Computed values

According to PBEsol, CaPtGe [P2_13, No. 198] has a formation energy from the elements of -0.85 eV atom⁻¹. At the PBEsol level, a (100) slab of Rh2Pd13 [P-1, No. 2] (film 9.0 angstroms in thickness) shows a magnetic moment per atom of 0.17 μ_B/atom. According to HSE06, a (110) slab of ZnAl [P4/mmm, No. 123] (film 6.0 angstroms in thickness) has a vacuum work function of 4.48 eV. According to r2SCAN, Zr6CoSe2 [P31m, No. 157] has a cell parameter a of 7.492 Å and a cell length c of 3.580 Å. According to PBEsol, a (100) slab of Mn2Fe [C2/m, No. 12] (film 13.0 angstroms in thickness) (remark: doubtful) has a vacuum work function of 4.39 eV. At the r2SCAN level, an osmium dopant on an iron site (site 1 of 2) in CaTi2O4-type ferrosoferric oxide (on 1 of 18 sublattice sites) (remark: not the ground state; doubtful: the average over energy may be far from the value at the Fermi level itself, and can even change the other way) shows an electronic density of states near the Fermi level (within about 0.4 eV) of 0.335 states/eV per atom. According to r2SCAN+D3(BJ)-ATM, a (001) slab of VNbO4 [I4_1/a, No. 88] (film 10.1 angstroms in thickness) (remark: doubtful: the cells may differ in a second way, such as a distortion that only some of them made, so their differences needn't come from the stated change) has a surface energy γ of 0.60 J/m^2. At the r2SCAN level, a neutral cobalt antisite on the chromium site in InCr4CoSe8 [F-43m, No. 216] (28-atom host supercell, chemical potentials taken from the elemental phases) (remark: doubtful: it includes the strain energy of another functional's geometry) shows a formation enthalpy of 1.15 eV. According to rev-vdW-DF2, a (100) film of Ba2Cu2O3 (about 13 Å thick (on the ordered crystal's own axes), with Pb for the outermost Ba) has an electron affinity χ of 3.56 eV. At the HSE06 level, a (10-10) slab of WMoC [P-3m1, No. 164] (film 10.5 angstroms in thickness) shows a vacuum work function of 3.73 eV. According to HSEsol+SOC, a (100) slab of La3B2N4 [Immm, No. 71] (film 7.2 angstroms in thickness) has a vacuum work function of 2.86 eV. According to HSEsol, a (10-10) slab of CaSn2 (thickness ≈ 12 Å) (remark: doubtful) has a vacuum work function of 4.55 eV. According to r2SCAN, ZrTi2TaN4 [P2/m, No. 10] has an electronic density of states near the Fermi level (within about 0.4 eV) of 0.401 states/eV per atom. At the PET-OMat-S (machine-learned potential) level, Nb2WCrC2 [P4mm, No. 99] shows a polycrystalline shear modulus in the Voigt-Reuss-Hill approximation of 145.1 GPa, a Young's modulus E in the Hill approximation of 366.9 GPa, an elastic stiffness constant C11 of 424.4 GPa, an elastic stiffness constant C12 of 205.1 GPa, an elastic stiffness constant C13 of 145.1 GPa and an elastic stiffness constant C33 of 498.0 GPa. At the r2SCAN level, an antimony dopant on an arsenic site in Cu3AsS2Se2 [Fmm2, No. 42] (on 1 of 4 sublattice sites) shows an electronic density of states near the Fermi level (within about 0.4 eV) of 0.287 states/eV per atom. According to r2SCAN, a neutral Ti vacancy (8-fold site) in Ti5Ge3N [P63/mcm] (36-atom cell) has an electronic density of states near the Fermi level (within about 0.4 eV) of 0.590 states/eV per atom. At the r2SCAN level, the (11-20) surface of Ir2BiO6 [P-31m] (10.6 Å film) (remark: not the ground state) shows an average nearest-neighbor distance of 1.967 Å, a z_max − z_min of the slab's atomic positions of 9.832 Å and a minimum atomic pair distance r_min of 1.837 Å. According to HSE12, a (11-20) slab of Ce2N2Se [P-3m1, No. 164] (film 3.9 angstroms in thickness) has an electron affinity χ of 2.35 eV. At the LDA level, a neutral Ba vacancy (10-fold site) in Ba2As [Pnma] (24-atom cell, As-rich) (remark: doubtful: it includes the strain energy of another functional's geometry) shows a formation enthalpy of -0.73 eV. According to r2SCAN, a (11-20) slab of CsCrTe2 [R-3m, No. 166] (film 8.3 angstroms in thickness) has a magnetic moment per atom of 0.75 μ_B/atom. At the HSE06 level, a (100) slab of Mg2Zn3SSe4 [Imm2, No. 44] (film 8.0 angstroms in thickness) shows an average nearest-neighbor distance of 2.415 Å, a z_max − z_min of the slab's atomic positions of 6.630 Å and a minimum atomic pair distance r_min of 2.296 Å. At the r2SCAN level, a (100) slab of Cu2SiSe3 [Cmc2_1, No. 36] (film 11.5 angstroms in thickness) shows an electron affinity χ of 3.65 eV. At the HSE06 level, a phosphorus dopant on a selenium site (site 1 of 2) in Pb7S3Se2Te2 [P1, No. 1] (on 1 of 4 sublattice sites) shows a computed largest gap near E_F of 0.598 eV and a computed E_gap (HOMO-LUMO) of 0.000 eV. At the HSE06 level, the (100) surface of NaMg2InSe4 [I-42m] (6.2 Å film) shows a computed band gap E_g of 2.27 eV. According to r2SCAN, a manganese dopant on a vanadium site (site 1 of 4) in HfNbV2C4 [R3m, No. 160] (with 8.33% manganese) has an electronic density of states near the Fermi level (within about 0.4 eV) of 0.398 states/eV per atom, an electron spin polarization in an energy window around E_F of 0.56 %, a net spin magnetic moment per cell of 2.917 μ_B and a largest on-site spin moment of 2.621 μ_B. At the r2SCAN+SOC level, Nb2VW [P4/mmm, No. 123] (remark: not the ground state; doubtful) shows an electronic density of states near the Fermi level (within about 0.4 eV) of 1.213 states/eV per atom. According to r2SCAN, an oxygen dopant on a carbon site (site 3 of 3) in 6H-carborundum [P6_3mc, No. 186] (on 1 of 24 sublattice sites) (remark: doubtful: the cell, or its vacuum, may be too small for this result) has a ΔE_sub of -0.29 eV. According to PBEsol, a neutral barium vacancy (3-fold site) in Ba2OFAt [C2/m, No. 12] (cell size N_atoms = 30) (remark: doubtful: the moment doesn't fit the electron count, so bands are partly filled on this k-mesh) has a computed largest gap near E_F of 3.115 eV and a computed E_gap (HOMO-LUMO) of 0.000 eV. According to r2SCAN, Rh4Ni3PtGe4 [P-43m, No. 215] has a volume of 14.8 Å³/atom. According to HSE06, Ni substituting for Pt in LaPtCu4 [P-6m2] (1 in 6) has a ΔE_sub of 1.47 eV. At the vdW-DF2 level, an oxygen dopant on a sulfur site (site 1 of 3) in Ag2CdSiS4 [Pmn2_1, No. 31] (on 1 of 16 sublattice sites) (remark: doubtful: it includes the strain energy of another functional's geometry) shows a ΔE_sub of -1.67 eV. According to r2SCAN, Cr15Sb [I4_1/amd, No. 141] (widely separated impurity pair) has a closest separation of the Sb atom pair of 5.106 Å.